{"formula": "RhCo", "sg": "R-3m", "case": "(11-20) surface, 6.6 Å film", "xc": "PBE", "E_vac − EF [eV]": 4.44}